First-principles data

cubic PbCdCs₂Br₆ in Fm3̄m by DFT-PBEsol -> volume 37 Å³ per atom